DFT results

gas-phase reaction Ge(OiPr)4 + H2O → Ge(OH)(OiPr)3 + iPrOH; r2SCAN-D4//PBE0-D3(BJ) (remark: not checked against measurements; the barrier from the reactants' complex may be much higher); activation enthalpy at 298 K (one step, from separated reactants) 39.9 kJ/mol